Computed values

diamond cubic Si (Fd-3m), Au on Si's site next to interstitial H, charge -1, spin 1/2, about C1 symmetry, nucleus: Si with 3 Si at 2.32 to 2.34 Å, 1 H at 2.40 Å and 1 Au at 2.41 Å, 4.08 Å from the atom with the most spin by HSE (remark: rough, as it's sensitive to the k-mesh; the isotropic part lacks core polarization) => ²⁹Si a_iso 26.2 MHz, axial spin-dipolar term b of the ²⁹Si A-tensor (A∥ = a_iso + 2b) 1.43 MHz
clean Cu(111), C atom (in C3H9Si; bonded to 3 H and Si; one of 3 alike) of the adsorbed product of the step SiMe3(NMe2) → SiMe3* + NMe2*, 1.14 nm⁻² coverage by RPBE ΔSCF on r2SCAN+rVV10 geometries (remark: its lab check passed, but had no case like this; the product may have lower forms) => C 1s XPS peak position on a Fermi-referenced binding-energy scale calibrated with one measured line 283.71 eV
amorphous Si₃N₄ surface with 4.3 NH₂ nm⁻² and 4.3 NH nm⁻², reaction [C5H7O2]* + RuCpEt(CO)2 → [C5H7O2]Ru(C5H5)Et(CO)* + CO (RuCpEt(CO)2 = dicarbonyl(cyclopentadienyl)(ethyl)ruthenium) at a full inhibitor layer of acetylacetone (enol) (bound by Hacac + NH2* → C5H7O2* + NH3; 3.4 per nm²), 1.16 nm² supercell, gas pressure 10 Pa by transition-state theory on rev-vdW-DF2//r2SCAN+rVV10 (remark: not checked against measurements; an unconfirmed saddle; its edge-sharing tetrahedra may be unusually reactive; one patch of a glass that a learned potential made; the slab has a lower form; with estimated vibrations) => log10 of the net rate per site in s⁻¹ at 150 °C, ignoring competing reactions -22.3, log10 of the net rate per site in s⁻¹ at 250 °C, ignoring competing reactions -18.6, log10 of the net rate per site in s⁻¹ at 350 °C, ignoring competing reactions -16.0
thermal atomic layer deposition of ruthenium on Ru(0001) with (ethylbenzene)(1,3-butadiene)ruthenium (EBBDRu) as the precursor and CH₃OH as the co-reactant, doses: 10 Pa for 2 s then 100 Pa for 10 s, with 5 s purges, PhEt: ethylbenzene by a mean-field microkinetic model on rev-vdW-DF2 (worse than guessing on published processes) (remark: this model missed its lab check; the precursor already loosens a ligand as it lands; the model has no sink for the precursor's carbon, so any that stays limits growth; no growth of Ru, with solid C favoured; that may be false, as this functional puts deposition too far uphill; may be a numerical spike) => net per-cycle Ru growth at 300 °C 0.00 atoms/nm²
clean (100) surface of TiN, surface Ti atom (bonded to H and 5 N; 0.1 Å above the adsorbate-free surface's top heavy atom) beside reacted HBr (split into Br (on Ti) and H (on Ti)), 0.86 nm⁻² coverage by PBEsol ΔSCF on r2SCAN+rVV10 geometries (remark: its lab check passed, but had no case like this; other products may be lower) => Ti 2p3/2 core-level shift with respect to the substrate line 0.13 eV
polar orthorhombic (Pca21) Hf₀.₅Zr₀.₅O₂ with Gd on 6.25% of the cation sites and compensating vacancies on 1.56% of the O sites, film constrained in plane to the (001) net of the polar phase, biaxially strained by -1%, own lowest-energy orientation, alloy modeled by one Hf₁₅Zr₁₅Gd₂O₆₃ SQS by r²SCAN (remark: not checked against measurements) => ΔE relative to the polar Pca2_1 film 0.0 meV per formula unit
ZnInGaO₄ (R3m), substitutional vanadium impurity at the Zn site, ordered structure, +3 charge state, defect concentration 1×10²⁰ cm⁻³, 300 K, RTA, electron-phonon scattering neglected by HSE06 (partly with r2SCAN force constants) + T-matrix and Boltzmann transport (remark: the same calculation in r2SCAN missed its lab check on dopants that give free carriers; the defect's scattering is probably a little low; the real, disordered material conducts heat much less well) => phonon frequency at 50% cumulative lattice thermal conductivity 1.3 THz, phonon mean free path ℓ at which the normalised accumulated κ is 50% 230 nm
the reactant complex of the gas-phase oxidative addition MoCl4 + N2H4 → Mo(NH2)2Cl4, triplet by ωB97M-V//ωB97X-D3(BJ) (remark: not checked against measurements) => enthalpy change from the free reactants at 298 K -118.4 kJ mol⁻¹